DFT results

Q: What does HSE06 hybrid DFT give for Gd on Ga's site in GaAlSb2 (P-4m2) (an ordered alloy)?
A: The only stable charge state q is 0.00 e.

Task: estimate the DD-RSH-CAM result for a N_{Sb} center in ordered AlSb₀.₁₂₅As₀.₈₇₅ (F4̄3m) (alloy with ordered site occupancies).
Answer: only stable charge state q 0.00 e

Task: estimate the r2SCAN+rVV10 with HSE06 band edges result for a Ptᵢ center in BiSbTe₃ (P2/m) (alloy with ordered site occupancies) (remark: a lower state may be missing; a further charge may be stable; this method missed its lab check).
Answer: only stable charge state q 0.00 e